{"compound": "In2 Pd1", "space_group": "I4/mcm", "method": "r2SCAN", "mean Bader basin volume (Pd) [Å³]": 19.4, "mean Bader basin volume (In) [Å³]": 21.1}